Calculated properties

Compound  Case  Method  Remark  Result
NH on Si/Ti-terminated Ti5Si3(0001)  -  optB88-vdW//rev-vdW-DF2  the same calculation in rev-vdW-DF2 missed its lab check; the program warned about an electronic state  formation energy relative to NH3(g) and H2(g) -2.06 eV
hydrogen-occupied oxygen vacancy (one H) in amorphous InGaZnO4  1 Ga and 2 Zn in the site's coordination shell, average of 3 such sites, electron chemical potential at the CBM, atomic references ½O2 and ½H2  HSE  a learned potential made the glass; not checked against measurements; some of its traps are shallow in r2SCAN, and may ionise in a larger cell  defect formation energy, q = -1 4.45 eV
OCHNCH(O)CO* on Cu(111)  -  rev-vdW-DF2  this method missed its lab check; some starts fell apart, so it may be short-lived  reaction energy of formation from gaseous H2O, CH4, NH3 and H2 6.03 eV
interstitial O in amorphous In-Ga oxide (In:Ga = 2:1)  at a site where it rests at charge 0 as a peroxide ion, with O bonded to In at 2.12 Å, In at 2.19 Å, and O bonded to In at 2.22 Å, In at 2.25 Å, In at 2.35 Å, Fermi level at the conduction band minimum, against ½O2  DD-PBE0  a learned potential made the glass; not checked against measurements, and a related check on crystals missed; a single hole may be bound too weakly; one site in one model  defect formation energy, q = -1 0.47 eV